Calculated properties

When LuTl2LiCl6 in Fm-3m is calculated with r2SCAN meta-GGA, the ΔHf is -1.95 eV/atom.
When Ga2Pt2Y in P4/nmm is calculated with r2SCAN meta-GGA, the ΔHf is -1.05 eV/atom.